First-principles data

According to r2SCAN on HSE06 geometries, Mo on Ti's site in rutile TiO2 (P42/mnm) (charge -1, spin 3/2, about D2h symmetry, nucleus: Ti with 6 O at 1.90 to 2.01 Å, 2.95 Å from the atom with the most spin, mean of 2 alike) (remark: hardly checked against measurements for such a metal; much of the isotropic part may be the PAW potential's error; the orbital term is left out, and may be large; in a test radical the isotropic part was over 25% off the all-electron value) has a ⁴⁷Ti isotropic hyperfine coupling constant of -0.95 MHz.
At the DD-PBE0 on HSE06 geometries level, a Ti-on-Al substitution next to an Y-on-Al substitution in wurtzite aluminum nitride (charge 0, spin 1/2, about Cs symmetry, nucleus: Ti with 4 N at 1.96 to 2.05 Å, part of the defect and with the most spin) (remark: transition-metal guests' couplings missed their lab check; much of the isotropic part may be the PAW potential's error; the orbital term is left out, and may be large) shows a ⁴⁷Ti isotropic hyperfine coupling constant of 34.1 MHz.
According to hybrid DFT (HSE06), a P-on-Si substitution next to a Ti-on-Hf substitution in hafnium orthosilicate (I4₁/amd, #141) (charge -3, spin 1, about C1 symmetry, nucleus: Ti with 7 O at 2.10 to 2.44 Å, part of the defect and with the most spin) (remark: transition-metal guests' couplings missed their lab check; much of the isotropic part may be the PAW potential's error; the orbital term is left out, and may be large) has a ⁴⁷Ti isotropic hyperfine coupling constant of 41.3 MHz.
According to r2SCAN on HSE06 geometries, a Ti-on-Mg substitution next to a missing Mg atom in B1 magnesia (charge +1, spin 1/2, about Cs symmetry, nucleus: Ti with 6 O at 1.87 to 2.11 Å, part of the defect, 4.57 Å from the atom with the most spin) (remark: transition-metal guests' couplings missed their lab check; HSE06, which gave the structure, may spread the hole too far; in a test radical the isotropic part was over 25% off the all-electron value) has a ⁴⁷Ti isotropic hyperfine coupling constant of 0.01 MHz and a ⁴⁷Ti anisotropic hyperfine coupling b (A∥ = a + 2b) of -0.04 MHz.
At the hybrid DFT (HSE06) level, Ga on Si's site next to Ti on Si's site in 4H-SiC (P63mc) (4H polytype, charge 0, spin 1/2, on the hexagonal site of Si and the quasi-cubic site of Si, about Cs symmetry, nucleus: Ti with 4 C at 1.97 to 2.01 Å, part of the defect, 3.7 Å from the atom with the most spin) (remark: transition-metal guests' couplings missed their lab check; probably depends on the cell's size) shows a ⁴⁷Ti isotropic hyperfine coupling constant of 0.27 MHz and a ⁴⁷Ti anisotropic hyperfine coupling b (A∥ = a + 2b) of -0.08 MHz.